crystal	space group	system	functional	remark	result
ε-FeSi	P213	-3% uniaxial strain along [001]	SevenNet-0 (machine-learned potential)	-	frequency of the lowest Γ-point optical mode (negative values denote imaginary frequencies) 112.3 cm⁻¹
InGa3Te4	P3m1	-2% uniaxial strain along [1-100]	HSE06@PBE	-	calculated minimum direct band gap 0.983 eV
NaRb₅Se₃	P6̄2m	-	r²SCAN	doubtful: it includes the strain energy of another functional's geometry	formation energy -1.11 eV per atom
SnSi₅C₆	R3	(0001) plane strained biaxially by +0.8%	GGA-PBEsol	-	lattice strain Δd/d_0 of the (0001) planes -0.195 %